Simulation summary

2H-WSe2:F (P63/mmc, 6.25% Se-site substitution, [F] = 2.0×10²¹ cm⁻³), bulk layered crystal, periodic neutral dopants, undoped r2SCAN+rVV10 lattice, site symmetry m, no SOC
functional: LAK on r2SCAN+rVV10 geometries
remark: not checked against measurements; another form is close in energy, and other methods may prefer it
energy shift upon doping of the lowest majority-spin level of the split conduction band minimum: -0.072 eV
spectral weight of the lowest sublevel of the split conduction band edge (majority spin): 45 %
dopant-induced energy shift of the second-lowest level arising from conduction-band-edge splitting in the majority-spin channel: 0.140 eV
percentage spectral weight of the second-lowest split CBM level, majority-spin channel: 22 %
doping-induced shift of the third-lowest level into which the conduction band edge splits, majority spin: 0.279 eV
percentage spectral weight of the third-lowest split CBM level, majority-spin channel: 15 %

bare hexagonal La2O3(0001), Si atom (bonded to 2 C and 2 N, and to O of the surface) of intact adsorbed SiMe2(NMe2)2, coverage 0.83 per nm²
functional: r2SCAN ΔSCF on r2SCAN+rVV10 geometries
remark: not checked against measurements; a little less sure, as it converged slowly
ΔE_b(Si 2p3/2) vs. gas-phase (CH3)2Si[N(CH3)2]2 (Si bonded to 2 N and 2 C): -0.92 eV
final-state (screening) part of the Si 2p3/2 shift (relative to Si bonded to 2 N and 2 C in gaseous SiMe2(NMe2)2): -1.26 eV

H2 adsorbed on the (321) face of molybdenum already covered with 2.4 cyclopentadienyl ligands per square nanometer, simulation cell of 1.67 nm² in the surface plane
functional: r2SCAN+rVV10//rev-vdW-DF2
remark: the same calculation in rev-vdW-DF2 missed its lab check on clean surfaces; it may split as it lands; the layer has a lower arrangement that the search missed; the clean surface's cell may differ in width
change in adsorption energy relative to the clean surface (positive = weaker binding): 0.01 eV

atomic N on Cp-precovered Ru(0001) (1.9 Cp/nm²), simulation cell of 1.59 nm² in the surface plane
functional: rev-vdW-DF2
remark: this method missed its lab check on clean surfaces
formation energy (reference species: NH3(g), H2(g)): -0.34 eV

reaction of HCl with the titanium silicate model compound Ti(OSiH3)2(OH)-OSiH3 to break the Ti–O bond under aqueous conditions, with 3 extra waters treated explicitly, 1 mol L⁻¹ preassembled etchant, metal first coordinates the incoming group
functional: ωB97M-V/SMD//B3LYP-D4
remark: this method missed its lab check; the metal has fewer neighbors than in many solids, so may react far more easily than its film; the metal may hold too few waters; ωB97M-V's barriers on metals are below measured ones; forms with a further bridge, which can be much lower, were left out
gas-phase electronic term ΔE‡_gas of the Gibbs energy of activation at 25 °C: 9.5 kJ/mol
continuum solvation correction ΔΔG_solv to the free-energy barrier at 25 °C: 44.9 kJ/mol
zero-point component ΔE_ZPE of the Gibbs activation energy at 25 °C: -3.1 kJ/mol
thermal enthalpy part of the Gibbs energy barrier at 25 °C: -3.2 kJ/mol
−TΔS‡ at 25 °C: 8.2 kJ/mol

bare α-Al2O3(0001), ordered monolayer of the carboxylic acid C12H24O2 (R-COOH → RCOO* + H*, R = undecyl, H* on a surface anion)
functional: BEEF-vdW on rev-vdW-DF2 geometries
remark: this kind of calculation missed its lab check
grafting density giving the lowest per-molecule energy (of 2.56, 3.41 and 5.11): 2.56 molecules/nm²

bare Co(0001), C atom (bonded to 2 H, N and C; one of 3 alike) of intact adsorbed NEt3, coverage 1.19 per nm²
functional: RPBE ΔSCF on r2SCAN+rVV10 geometries
remark: its lab check passed, but had no case like this; the hole is probably overscreened in this small cell
C 1s binding energy (referenced to the Fermi level, calibrated to one measured line): 285.90 eV

clean Ge(001)-2×1, band of the Ge-H stretch of GeH bonded to three Ge (one mode per cell) at the reacting site after the step AsH3(g) → AsH2* + H* (at the two atoms of one dimer (bare Ge and bare Ge)), 2.6 nm² cell
functional: rev-vdW-DF2
remark: not checked against measurements; the product may have lower forms
IR band intensity per simulation cell (electric field along the surface normal): 21 km/mol

HfSiO4 (I41/amd), La on Hf's site next to Y on Hf's site, charge 0, spin 1, about C1 symmetry, nucleus: O with 1 Si at 1.66 Å and 2 Hf at 2.18 to 2.29 Å, 2.26 Å from the atom with the most spin
functional: r2SCAN on HSE06 geometries
remark: the defect's images may have set the spin's place; in a test radical the isotropic part was over 25% off the all-electron value
a_iso(¹⁷O): -31.0 MHz
anisotropic ¹⁷O hyperfine coupling constant b (A∥ = a + 2b): -26.3 MHz

reaction Cu(iPr-amd)* → Cu(CH3CH(CH2)NC(CH3)NCH(CH3)CH3)* + H* on Al-terminated θ-CuAl2(001) precovered with 16.4 H per nm², 1.83 nm² cell, iPr-amd: N,N'-diisopropylacetamidinate
functional: rev-vdW-DF2
remark: this method missed its lab check on clean surfaces' barriers; the surface itself rearranges; the layer rearranges into a higher form than its reference, and a lower one may exist; may include a further rebuilding of the surface
energy barrier for the surface reaction from the adsorbed initial state: 1.90 eV
coverage-induced shift of the transition-state energy from its clean-surface value, both relative to the gas phase: 0.59 eV

gas-phase reaction Li(guan) → Li + guan, guan: N,N'-diisopropyl-2-dimethylamidoguanidinato
functional: a collision-limit estimate on CCSD(T)//PBE0-D3(BJ)
remark: not checked against measurements; the program warned about an electronic state
log10 of the upper-bound first-order rate constant (s⁻¹) in the high-pressure limit at 200 °C: -23.3
log10 of the upper-bound first-order rate constant (s⁻¹) in the high-pressure limit at 300 °C: -16.3
log10 of the upper-bound first-order rate constant (s⁻¹) in the high-pressure limit at 400 °C: -11.4

perovskite CaTiO3 with 1 Na for Ca and 1 F for O in 8 formula units, lowest arrangement found, stress-free, space group Pm, pseudocubic axes a ≤ b ≤ c
functional: DFT (PBEsol)
remark: not checked against measurements; the perovskite cell's tilts and polarity may come from its cation order; the cell is polar, so this may be a frozen ferroelectric's response; includes local shifts around the defects
ionic polarization calculated from formal charges: 14.1 μC/cm2

β-Ga2O3 (C2/m), Ir_Ga center, at the Ga site with 6 O neighbors (average distance 2.00 Å), spin moment 1 μB in the +1 charge state and 0 μB in the 0 charge state
functional: HISS + one-dimensional multiphonon theory with HSE06 coupling
remark: other routes probably dominate; such values missed their lab check badly, and real capture can be far faster
σ_n (direct multiphonon, 300 K, q = +1): 1.1e-22 cm²

a-In–Ga–Zn–O with cation ratio In:Ga:Zn = 1:1:2, O atom (bonded to 1 In, 1 Ga and 1 Zn; 2.88 Å from the defect) at two interstitial H from a split H2 (charge 0; as one H on metal and a hydroxyl; the metals nearest to either H are Zn at 1.6 Å, Zn at 2.5 Å, In at 2.6 Å, In at 2.6 Å and In at 2.8 Å)
functional: r2SCAN meta-GGA
remark: such values missed their lab check; a learned potential made the glass
NQCC C_Q for ¹⁷O: 5.77 MHz
η_Q: 0.38

Al3Sc (Pm-3m), L1₂, (110) plane, [001] shear direction, other stresses zero
functional: r2SCAN meta-GGA
relative volume change at 21% shear strain: 5.3 %

monoclinic HfO2 (P2_1/c), Cu_Hf center
functional: r2SCAN meta-GGA
remark: this charge state isn't settled
QTAIM charge of the Cu atom with the defect in the +3 charge state: 1.33 e

the second transition state in the aqueous cleavage of the Si-Ge bond of Si(OH)3-Ge(GeH3)3 (a cluster model of SiGe) by HF, 3 further explicit waters, etchant at 1 mol/L, associative path; at this point: Si-Ge breaks
functional: ωB97M-V/SMD//B3LYP-D4
Si–Ge(leaving group) Wiberg bond index: 0.36
intrinsic atomic orbital (IAO) charge on the Si center: 1.86 e
intrinsic atomic orbital (IAO) charge of the departing germanium: -0.42 e

gaseous RhI(CO)3, name: tricarbonyliodorhodium
functional: B2GP-PLYP-D3(BJ)//ωB97X-D3(BJ)
remark: not checked against measurements; this method's vertical and adiabatic electronic energies are in an impossible order, so at least one is poor
IE_v: 8.67 eV
adiabatic ionization potential: 8.91 eV

aqueous reaction HF + H16GeSi9 (SMILES [SiH2]1[SiH]2[SiH2][SiH]3[SiH2][SiH]1[SiH2][GeH]([SiH2]2)[SiH2]3) → H17FGeSi9 (SMILES F[SiH2][SiH]1[SiH2][SiH]2[SiH2][GeH2][SiH2][SiH]([SiH2]1)[SiH2]2), purely implicit solvation in pure water, undissociated molecules at 1 M
functional: LC-ωPBE-D3(BJ)/SMD//B3LYP-D4
remark: checked against only a few measurements; the continuum hydrates HF too weakly
Gibbs free energy of reaction at 25 °C: -34.9 kJ/mol

gas-phase dissociation ScCl2(NEt2) → ScCl2 + NEt2
functional: r2SCAN-D4//ωB97X-D3(BJ)
remark: not checked against measurements
energy required to break the bond at T = 0 K: 3.80 eV

amorphous Ga-Zn-O with Ga:Zn = 5:1, O atom (bonded to 2 Ga and 1 Zn; 3.79 Å from the defect) at interstitial H (charge -1; as a hydroxyl; nearest metals Ga at 2.3 Å, Ga at 2.4 Å, Ga at 2.6 Å, Zn at 2.7 Å and Ga at 3.1 Å)
functional: LAK on r2SCAN geometries
remark: such values missed their lab check; a learned potential made the glass; metals trap two of the electrons
NQCC C_Q for ¹⁷O: 3.26 MHz

Ta2AlC (P6_3/mmc), N_i center, P_N2 = 1 bar, solid solution only, compounds not considered
functional: PBEsol on rescaled r2SCAN geometries
remark: not checked against measurements; beyond the dilute limit, so only a formal value
log10 of the equilibrium concentration of dissolved N in atoms per host atom at 100 °C: 15.8
log10 of the equilibrium concentration of dissolved N in atoms per host atom at 400 °C: 6.4
log10 of the equilibrium concentration of dissolved N in atoms per host atom at 800 °C: 2.2

zinc-blende GaAs, Ti_i center, charge +1, spin 3/2, about Td symmetry, nucleus: Ga with 4 As at 2.45 to 2.46 Å, 4.71 Å from the atom with the most spin, mean of 12 alike
functional: HSE06 hybrid DFT
∫(ρ↑ − ρ↓) dV over the atom's Voronoi cell: 0.007 electrons
N_s↑ − N_s↓ in the atom's PAW sphere: 0.001 electrons
d-orbital spin population in the atom's PAW sphere: 0.002 electrons

decomposition of NiCl2* to NiCl* + Cl* over Ni/Si-terminated NiSi(111) in the presence of preadsorbed atomic iodine (5.2 atoms/nm²), simulation cell of 1.16 nm² in the surface plane
functional: RPBE//rev-vdW-DF2
remark: the barrier may be too high, as the path starts above the reactants' lowest state; the saddle has no imaginary mode on a rigid slab; the layer rearranges into a higher form than its reference, and a lower one may exist; any barrier to entering the layer is left out; the saddle is mainly another motion than the bond's breaking
energy of the activated complex relative to the reactant in the gas phase: -0.76 eV

bare Rh(111) substrate, ordered monolayer of the phosphonic acid C18H39O3P (R-PO(OH)2 → RPO3* + H2, R = octadecyl), 3.22 molecules/nm², 1 per cell
functional: optB88-vdW on rev-vdW-DF2 geometries
remark: not checked against measurements; noisy by about 0.05 eV
work function of the surface without the monolayer: 5.46 eV

phosphosilicate glass with one P to eight Si (modelled as Si32P4O74), reaction P=O + HCl → P(Cl)-OH of one molecule with one P=O bond, at one 1.45 Å bond picked as typical, with the attacked P bonded to O at 1.45, O at 1.55, O at 1.55 and O at 1.59 Å, and the double bond's O to 1 P
functional: r2SCAN on r2SCAN+rVV10 geometries
remark: the same calculation in r2SCAN+rVV10 missed its lab check on reaction energies; the glass is a bond-switching model
ΔE_rxn (vs. free molecule + empty glass, negative = favourable): 1.23 eV

InN:Te (P6₃mc) with [Te] = 4.5×10²⁰ cm⁻³ (1.39% of N sites), periodic dopants in charge state q = 0, undoped lattice parameters from r2SCAN, w/o SOC
functional: LAK on r2SCAN geometries
remark: not checked against measurements
cell volume times rms matrix element of the dopant potential between conduction states separated by 0.37 Å⁻¹ and lying 0.90 eV from the band edge: 43 eV Å³

bare rutile-type GeO2(110), recoil ejection of Ge from the surface, kick along the outward normal to the Ge atom, which has 6 Ge-O bonds to the surface and lies 1.09 Å below the highest atom, 1.07 nm² cell at 0 K, one trajectory after a recoil of 9.053 eV, the departing fragment being the kicked atoms with any ligands that hung on them, less any that have broken away
functional: r2SCAN molecular dynamics
remark: may be off, as the trajectory didn't conserve energy well
normal kinetic energy of the departing fragment at 10.76 fs: 6.69 eV
normal kinetic energy of the departing fragment at 25.04 fs: 4.23 eV
normal kinetic energy of the departing fragment at 42.11 fs: 3.16 eV
normal kinetic energy of the departing fragment at 60.11 fs: 1.91 eV
normal kinetic energy of the departing fragment at 87.11 fs: 0.84 eV
normal kinetic energy of the departing fragment at 132.11 fs: 0.18 eV

gaseous IrO2I, name: iododioxoiridium
functional: G0W0@ωB97X-D3(BJ)//ωB97X-D3(BJ)
remark: not checked against measurements
ionisation energy of occupied level 1, counted from the highest, degenerate levels grouped: 9.7 eV
ionisation energy of occupied level 2, counted from the highest, degenerate levels grouped: 10.5 eV
ionisation energy of occupied level 3, counted from the highest, degenerate levels grouped: 11.1 eV
ionisation energy of occupied level 4, counted from the highest, degenerate levels grouped: 11.9 eV
ionisation energy of occupied level 5, counted from the highest, degenerate levels grouped: 12.6 eV
ionisation energy of occupied level 6, counted from the highest, degenerate levels grouped: 13.0 eV

zinc-blende BN, Vac_B-C_B associate, spin-1/2 center with charge -1, near-Cs symmetry
functional: PBEsol on HSE06 geometries
total boron spin population: 0.02 electrons
total carbon spin population: 0.00 electrons
total nitrogen spin population: 0.98 electrons

insertion channel of the gas-phase SiCl2 + Si(CH3)4 reaction leading to CH3Si(CH3)2SiCl2CH3
functional: PBE0-D3(BJ)//ωB97X-D3(BJ)
remark: the same calculation in ωB97M-V missed its lab check on activation energies
enthalpy of activation at 298 K (singlet pathway, from separated reactants): 84.7 kJ/mol

gas-phase oxidative addition Ir(hfac)(CO) + CH3CH2I → Ir(C2H5)(hfac)I(CO), hfac = 1,1,1,5,5,5-hexafluoropentane-2,4-dionate, hfac: hexafluoroacetylacetonate
functional: ωB97M-V//ωB97X-D3(BJ)
remark: this method missed its lab check on transition metals' reaction enthalpies
enthalpy change of the reaction at 298 K: -236.0 kJ/mol
Gibbs free energy of reaction at 100 °C and 1 bar: -165.2 kJ/mol
Gibbs free energy of reaction at 200 °C and 1 bar: -145.3 kJ/mol
Gibbs free energy of reaction at 300 °C and 1 bar: -125.5 kJ/mol
Gibbs free energy of reaction at 400 °C and 1 bar: -105.8 kJ/mol